Within DFT-HSE06, LiBa2Mg2Al5N8 (space group P-1) is found to have a formation energy of -1.10 eV per atom.
Within r²SCAN+rVV10, TaNi2Se2 (space group Pnma, No. 62) is found to have a formation energy of -0.57 eV per atom.
NaCaMgZrCo3Si3 (space group P4/nmm, No. 129) was studied in r²SCAN+rVV10, where its formation energy equals -0.50 eV per atom.
Within DFT-r2SCAN, Ba2Gd5Bi2Te5 (space group I4/mmm, No. 139) is found to have a formation energy of -1.52 eV per atom.
Experimentally, ZnCO3 (R-3c) has a formation enthalpy of -194.2 kcal/mol, or -1.684 eV/atom (298 K). Within DFT-r2SCAN, ZnCO3 (space group P3121, No. 152) is found to have a formation energy of -1.53 eV per atom.
Zr8B5AsN4 (space group P63/mmc, No. 194) was studied in DFT-r2SCAN, where its formation energy equals -1.34 eV per atom.
Within r²SCAN0, LuScO3 (space group P63cm, No. 185) is found to have a formation energy of -3.89 eV per atom.
Within DFT-r2SCAN, Gd8RhTa7O30(O2) (space group C2, No. 5) is found to have a formation energy of -3.26 eV per atom.
Zr13Nb3N16 (space group P-6m2, No. 187) was studied in DFT-r2SCAN, where its formation energy equals -1.79 eV per atom.
Within DFT-r2SCAN, Sr8Ca7PdO16 (space group Cmcm, No. 63) is found to have a formation energy of -2.85 eV per atom.
EuAg7Mn7InF48 (space group P1, No. 1) was studied in r²SCAN+U, where its formation energy equals -2.23 eV per atom.
Experimentally, HgS (F-43m) has a formation enthalpy of -53.6 kJ/mol (metacinnabar, 298 K). metacinnabar (HgS) was studied in DFT-r2SCAN, where its formation energy equals -0.21 eV per atom.
Sb2Si2O7 (space group C2/m, No. 12) was studied in DFT-r2SCAN, where its formation energy equals -2.15 eV per atom.
Within r²SCAN+U+rVV10, PdV2F12 (space group P-1, No. 2) is found to have a formation energy of -2.52 eV per atom.
Within DFT-HSE06, Ba2AlNbO6 (space group Fm-3m, No. 225) is found to have a formation energy of -3.03 eV per atom.
Within DFT-HSE06, CuScSi2O6 (space group C2/c, No. 15) is found to have a formation energy of -2.72 eV per atom.
Experiment gives Sb2Te3 (R-3m) a formation enthalpy of -13.9 kcal/mol, or -0.121 eV/atom (298 K, EMF). Within r²SCAN+D4, Sb2Te3 (space group P21/m, No. 11) is found to have a formation energy of -0.13 eV per atom.
Within r²SCAN+rVV10, La4Ga6BrF (space group R3m, No. 160) is found to have a formation energy of -1.37 eV per atom.
Ru2Ir3ZnAlSi3 (space group C2/m, No. 12) was studied in DFT-r2SCAN, where its formation energy equals -0.60 eV per atom.
Within DFT-r2SCAN, Pt2PbSb (space group Pmmn, No. 59) is found to have a formation energy of -0.39 eV per atom.
Cd4Al6O13 (space group Iba2, No. 45) was studied in DFT-r2SCAN, where its formation energy equals -2.46 eV per atom.
Within DFT-HSE06, LuAgI4 (space group P2/c, No. 13) is found to have a formation energy of -1.13 eV per atom.
MnCo2Ir5 (space group Amm2, No. 38) was studied in DFT-r2SCAN, where its formation energy equals -0.06 eV per atom.
MgPdSi (space group Pnma, No. 62) was studied in DFT-r2SCAN, where its formation energy equals -0.55 eV per atom.
WMoS4 (space group P-6m2, No. 187) was studied in r²SCAN+rVV10, where its formation energy equals -0.96 eV per atom.
Within HSEsol, Cs2AgBiBr6 (space group Fm-3m, No. 225) is found to have a formation energy of -1.24 eV per atom.
Within DFT-r2SCAN, Co3Ir5 (space group Amm2) is found to have a formation energy of 0.04 eV per atom.
In the lab, TiC (Fm-3m) shows a formation enthalpy of -184.1 kJ/mol (298.15 K, oxygen bomb calorimetry). Within DFT-r2SCAN, cubic TiC is found to have a formation energy of -0.98 eV per atom.
CrVO4 (space group Cmmm, No. 65) was studied in DFT-r2SCAN, where its formation energy equals -2.43 eV per atom.
Ba2SrB2N4 (space group Fd-3m, No. 227) was studied in DFT-r2SCAN, where its formation energy equals -1.24 eV per atom.
Fe15Co12Cu2Ga3 (space group P-4m2) was studied in DFT-r2SCAN, where its formation energy equals -0.17 eV per atom.
In2AlAs3 (space group Cmc21) was studied in r²SCAN+rVV10, where its formation energy equals -0.43 eV per atom.